DFT results

We ran r²SCAN+rVV10 on stibnite-type BiSbSe3 and found that its calculated bandgap is 1.06 eV. When Ag2GeTeSe2 (Imm2) is calculated with r²SCAN+rVV10, the E_f is -0.15 eV/atom. We ran r2SCAN on beta-K2SO4-type Ba2SiO4 and found that its electron effective mass m* is 0.78 m0. When La2ReO5 (I4/m) is calculated with r²SCAN+rVV10, the D_calc is 7.56 g/cm³, the formation energy with respect to competing phases is -38 meV atom⁻¹ and the cohesive energy is 6.94 eV/atom. When PbY2Te4 (Pnma) is calculated with r²SCAN+rVV10, the D_calc is 6.20 g/cm³ and the cohesive energy is 4.40 eV/atom. When LuSiB (P-6m2) is calculated with r2SCAN, the shear modulus μ is 117 GPa and the elastic modulus is 274 GPa. When Ga4GeSb2Te (I-42m) is calculated with HSE06, the calculated smallest valence-to-conduction band separation at the same k-point is 0.91 eV. We ran r²SCAN-L on one-dimensional long-period superstructure PdCu3 (P4/mmm) and found that its E_f is -0.10 eV/atom. When the (103) face of TaCo2B2 (I4/mmm) (nonmagnetic calculation) is calculated with r2SCAN, the surface energy is 3.18 J m-2. We ran r2SCAN on tetragonal Na3PS4 (P-421c) and found that its E_f is -1.06 eV/atom. We ran r2SCAN on the (110) face of Cr3MnAl2 (P4mm) and found that its adsorption energy of intact H2 (r²SCAN) is -0.24 eV. When CuTi4V7O28 (P1) is calculated with HSE06, the calculated smallest valence-to-conduction band separation at the same k-point is 1.95 eV.